Calculated properties

NiAl2ZrN4 in Pmm2 / r²SCAN (remark: the magnetic order is undecided) / highest magnetic moment on any atom: 1.23 μB / saturation magnetisation μ_0M_s: 0.00 T / magnitude of the spin polarisation of the Fermi-level density of states: 0.00 % / energy gain of the FM state over the most stable alternative spin configuration: -4 meV per magnetic atom
PtTiSF6 in Pmmn / r2SCAN+U+rVV10 (remark: the magnetic order is undecided) / highest magnetic moment on any atom: 0.37 μB / saturation magnetisation μ_0M_s: 0.07 T / magnitude of the spin polarisation of the Fermi-level density of states: 71 % / energy gain of the FM state over the most stable alternative spin configuration: 0.0 meV per magnetic atom
hexagonal MnPd$_{3}$ in P6$_{3}$/mmc, No. 194 / revTPSS / highest magnetic moment on any atom: 3.90 μB / saturation magnetisation μ_0M_s: 0.00 T / magnitude of the spin polarisation of the Fermi-level density of states: 0.00 % / energy gain of the FM state over the most stable alternative spin configuration: -9 meV per magnetic atom; vs measured: MnPd3 (tetragonal, I4/mmm): ordered moment = 4.1 μB (for Mn, 77 K)
MoMn2C in C2221 / r²SCAN / highest magnetic moment on any atom: 2.71 μB / saturation magnetisation μ_0M_s: 1.26 T / magnitude of the spin polarisation of the Fermi-level density of states: 4 % / energy gain of the FM state over the most stable alternative spin configuration: 65 meV per magnetic atom
Y2CrMnC4 in Pmm2 / r²SCAN / highest magnetic moment on any atom: 2.61 μB / saturation magnetisation μ_0M_s: 0.00 T / magnitude of the spin polarisation of the Fermi-level density of states: 0.00 % / energy gain of the FM state over the most stable alternative spin configuration: -43.3 meV per magnetic atom
InNbRuS5 in I-4 / r2SCAN+rVV10 / highest magnetic moment on any atom: 0.37 μB / saturation magnetisation μ_0M_s: 0.00 T / energy gain of the FM state over the most stable alternative spin configuration: -5 meV per magnetic atom
cubic O$_{3}$RaRu in Pm$\bar{3}$m, No. 221 / r²SCAN / highest magnetic moment on any atom: 1.31 μB / saturation magnetisation μ_0M_s: 0.40 T / magnitude of the spin polarisation of the Fermi-level density of states: 52 % / energy gain of the FM state over the most stable alternative spin configuration: 22 meV per magnetic atom
orthorhombic Mn$_{3}$SSe$_{2}$ in Pmmn, No. 59 / r2SCAN+rVV10 / highest magnetic moment on any atom: 4.26 μB / saturation magnetisation μ_0M_s: 0.00 T / energy gain of the FM state over the most stable alternative spin configuration: -205 meV per magnetic atom
monoclinic Mn$_{2}$O$_{5}$Y$_{2}$ in Cm, No. 8 / r2SCAN+U / highest magnetic moment on any atom: 4.10 μB / saturation magnetisation μ_0M_s: 0.00 T / energy gain of the FM state over the most stable alternative spin configuration: -41 meV per magnetic atom
Mg2VSe4F in C2/m / r2SCAN+rVV10 / highest magnetic moment on any atom: 2.05 μB / saturation magnetisation μ_0M_s: 0.00 T / energy gain of the FM state over the most stable alternative spin configuration: -14 meV per magnetic atom
TiMnGe in P-62m / r²SCAN / highest magnetic moment on any atom: 3.37 μB / saturation magnetisation μ_0M_s: 0.66 T / magnitude of the spin polarisation of the Fermi-level density of states: 23 % / energy gain of the FM state over the most stable alternative spin configuration: 118 meV per magnetic atom
CuInO3 in Pnma / HSE / highest magnetic moment on any atom: 1.04 μB / saturation magnetisation μ_0M_s: 0.00 T
V5CrGa3N3 in P3m1 / r²SCAN / highest magnetic moment on any atom: 3.26 μB / saturation magnetisation μ_0M_s: 0.00 T / magnitude of the spin polarisation of the Fermi-level density of states: 0.00 % / energy gain of the FM state over the most stable alternative spin configuration: -68 meV per magnetic atom
Ag4WTe4 in P1 / r2SCAN+rVV10 / highest magnetic moment on any atom: 0.42 μB / saturation magnetisation μ_0M_s: 0.00 T / magnitude of the spin polarisation of the Fermi-level density of states: 5 %
cubic CoGe / r²SCAN (remark: the magnetic order is undecided) / highest magnetic moment on any atom: 0.50 μB / saturation magnetisation μ_0M_s: 0.00 T / magnitude of the spin polarisation of the Fermi-level density of states: 0.00 % / energy gain of the FM state over the most stable alternative spin configuration: -2.6 meV per magnetic atom
triclinic HfMgMn$_{2}$ in P1, No. 1 / r²SCAN / highest magnetic moment on any atom: 3.65 μB / saturation magnetisation μ_0M_s: 0.00 T / magnitude of the spin polarisation of the Fermi-level density of states: 0.00 % / energy gain of the FM state over the most stable alternative spin configuration: -160 meV per magnetic atom